Calculated properties

r2SCAN run on am-InGaZnO4, O atom (bonded to 1 In, 1 Ga and 2 Zn; to 1 Ga and 2 Zn without the defect; 3.64 Å from the defect) at an O vacancy holding one H (charge -1; as H on metal; the missing O was bonded to 3 In and 1 Zn; nearest metals Zn at 1.7 Å, In at 2.0 Å, In at 2.3 Å, In at 2.3 Å and Zn at 3.0 Å) (remark: not checked against measurements; a learned potential made the glass; it may ionize in a larger cell; metals trap two of the electrons, and in HSE06 such forms are almost never as stable as charge +1; without the cell's charged background, about 0.2 eV higher per unit of positive charge; with the core hole its sign may differ) finished: initial-state O 1s binding-energy shift (relative to its element's mean in the defect-free film) = 0.36 eV, initial-state O 1s binding-energy shift (relative to the same atom without the defect) = -0.07 eV